Task: estimate the DFT-PBEsol result for Mg2CdZnSe4 in R-3m.
Answer: shear modulus (Hill average) 32.38 GPa, Young's modulus (Hill average) 84.19 GPa, elastic constant C11 114.4 GPa, elastic constant C12 51.40 GPa and elastic constant C13 44.31 GPa

Task: estimate the DFT (LDA) result for SnGeTe2 in R3m.
Answer: formation energy -0.18 eV per atom

Task: estimate the SevenNet-l3i5 (machine-learned potential) result for KCuF2 in P4/mmm.
Answer: bulk modulus 43 GPa

Task: estimate the DFT-PBE result for CoAl in Pmm2 (-2.25% [001] uniaxial strain).
Answer: magnetic moment 0.34 μB per atom